Calculated properties

## amorphous In-Zn-O with In:Zn = 1:2, O atom (neighbours Zn at 1.91 Å (which has 4 O), Zn at 2.00 Å (4 O), In at 2.21 Å (6 O), In at 2.48 Å (7 O); 2.75 Å from the defect) with the most spin in its sphere at interstitial H (charge 0; as H on metal; nearest metals Zn at 1.7 Å, Zn at 1.8 Å, Zn at 2.9 Å, In at 3.1 Å and Zn at 3.2 Å)
LAK on r2SCAN geometries results
remark: a learned potential made the glass; this form is never the stable one in HSE06
isotropic ¹⁷O hyperfine coupling: -40.4 MHz
principal ¹⁷O hyperfine value (smallest in size): -10.7 MHz
principal ¹⁷O hyperfine value (middle in size): -11.3 MHz
principal ¹⁷O hyperfine value (largest in size): -99.4 MHz

## amorphous In-Ga-Zn oxide (In:Ga:Zn = 1:3:6), O atom (neighbours Zn at 1.90 Å (which has 4 O), Zn at 2.00 Å (3 O), Zn at 2.02 Å (5 O), In at 2.09 Å (6 O); 3.14 Å from the defect) at an O vacancy (charge +1; the missing O was bonded to 4 Zn; nearest metals Zn at 1.8 Å, Zn at 2.1 Å, Zn at 2.7 Å, Zn at 2.8 Å and Ga at 3.5 Å)
DFT-r2SCAN results
remark: not checked against measurements; a learned potential made the glass; this form is never the stable one in HSE06
isotropic ¹⁷O hyperfine coupling: -44.5 MHz
principal ¹⁷O hyperfine value (smallest in size): -36.3 MHz
principal ¹⁷O hyperfine value (middle in size): -36.4 MHz
principal ¹⁷O hyperfine value (largest in size): -60.8 MHz

## low-density a-InGaZnO4 model with ρ = 5.24 g·cm⁻³, O atom (neighbours Ga at 1.86 Å (which has 4 O), In at 2.08 Å (4 O), In at 2.12 Å (5 O); 2.5 Å from the defect) at an O vacancy (charge +1; the missing O was bonded to 1 In and 2 Zn; nearest metals Zn at 2.0 Å, In at 2.2 Å, Zn at 2.9 Å, Ga at 3.1 Å and Ga at 3.3 Å)
HSE06 on r2SCAN geometries results
remark: not checked against measurements; a learned potential made the glass; it may ionize in a larger cell; this form is never the stable one in HSE06
isotropic ¹⁷O hyperfine coupling: -131 MHz
principal ¹⁷O hyperfine value (smallest in size): -123 MHz
principal ¹⁷O hyperfine value (middle in size): -124 MHz
principal ¹⁷O hyperfine value (largest in size): -144 MHz

## amorphous Ga-Zn oxide (Ga:Zn = 1:2), O atom (neighbours Ga at 1.88 Å (which has 4 O), Ga at 1.93 Å (5 O), Zn at 1.97 Å (3 O); 3.16 Å from the defect) at an O vacancy (charge +1; the missing O was bonded to 4 Zn; nearest metals Zn at 1.7 Å, Zn at 1.7 Å, Zn at 2.2 Å, Zn at 3.2 Å and Zn at 3.3 Å)
DFT-r2SCAN results
remark: not checked against measurements; a learned potential made the glass; the structure isn't a minimum in HSE06; this form is never the stable one in HSE06
isotropic ¹⁷O hyperfine coupling: -41.7 MHz
principal ¹⁷O hyperfine value (smallest in size): -34.2 MHz
principal ¹⁷O hyperfine value (middle in size): -34.4 MHz
principal ¹⁷O hyperfine value (largest in size): -56.7 MHz